Computed values

Within r²SCAN+rVV10, the band of the Ru-C stretch of C bonded to O and Ru (one mode per cell) at the reacting site after the step Ru(dmbd)(CO)3 → Ru(dmbd)(CO)2* + CO (dmbd = 2,3-dimethylbutadiene) on hydroxylated (0001) surface of α-Al2O3 at a bridging OH coverage of 15.3 nm⁻² (1.4 nm² cell) (remark: such values missed their lab check in r2SCAN+rVV10; the product may have lower forms; less sure, as it couples to atoms that were held) is found to have a wave number (harmonic) of 499 cm^-1.
Within DFT-PBEsol, the band of the O-H stretch of weakly hydrogen-bonded OH bonded to Si (one mode per cell) at the reacting site before the step O-MoCl4* + H2S → O-MoCl3(SH)* + HCl (earlier: MoCl5 binds at O-H and loses Cl as HCl) on low-cristobalite SiO2(101) (single-silanol coverage: 4.9 nm⁻²) (1.6 nm² cell) (remark: such values missed their lab check in r2SCAN+rVV10) is found to have a wave number (harmonic) of 3491 cm^-1.
The band of the N-H stretch of hydrogen-bonded NH2 bonded to Si (the higher in wavenumber of 2 such; one mode per cell) at the reacting site after the step N-Hf(NH2)(NMe2)2* + NH3 → N-Hf(NH2)2(NMe2)* + HNMe2 (earlier: Hf(NMe2)4 binds at N-H and loses NMe2 as HNMe2, then NH3 replaces the grafted group's NMe2 with NH2, releasing HNMe2) on (0001)-oriented β-Si3N4 with 6.0 NH2 and 6.0 NH surface species per nm² (1.5 nm² cell) was studied in r²SCAN+rVV10 (remark: such values missed their lab check in r2SCAN+rVV10; the product may have lower forms), where its wave number (harmonic) equals 3550 cm^-1 and its ω_harm (D in place of H) equals 2607 cm^-1.
Within r²SCAN+rVV10, the band of the bend of OH bonded to two Hf (the lower in wavenumber of 2 such; 3 modes per cell) at the reacting site before the step O-H* + TaCl5 → O-TaCl4* + HCl on hydroxylated monoclinic HfO2(-111), with 2.3 terminal OH and 2.3 bridging OH per nm² (1.3 nm² cell) (remark: such values missed their lab check in r2SCAN+rVV10) is found to have an ω_harm (intensity-weighted mean) of 933 cm^-1 and an ω_harm (D in place of H) of 677 cm^-1.